Simulation summary

Compound, System, Method, Remark, Result
non-crystalline InGaZnO4 formed by cooling at 270 kelvin per picosecond, "Ga atom (bonded to 4 O; 3.44 Å from the defect) at interstitial H (charge +1; as a hydroxyl; nearest metals Zn at 2.6 Å, Zn at 2.6 Å, Zn at 2.7 Å, In at 2.9 Å and Ga at 3.1 Å)", r²SCAN, such values missed their lab check; a learned potential made the glass, gallium-71 quadrupolar coupling C_Q 30.1 MHz; ηQ 0.38
Σ67 (337)[1-10] symmetric tilt grain boundary in rock-salt TiN, -, PBEsol, not checked against measurements, grain boundary formation energy 2.803 J/m²
(0001) surface of cobalt with all fcc hollow sites occupied by hydrogen atoms, "reaction H2 → H* + H*, simulation cell cross-section 0.84 nm²", r²SCAN+rVV10, -, "H-H distance at the transition state, for a bond that the reaction breaks 1.48 Å; lower limit of the transition-state imaginary frequency 573 cm⁻¹; ZPE correction to the transition-state energy, relative to the separated reactants 0.07 eV"
gaseous CFBrI2, name: bromofluorodiiodomethane, PBE0-D3(BJ)//ωB97X-D3(BJ), not checked against measurements, adiabatic ionisation energy to the rearranged cation 9.10 eV; electron affinity at the fixed neutral geometry 1.14 eV; AEA 1.92 eV; anion vertical detachment energy 2.70 eV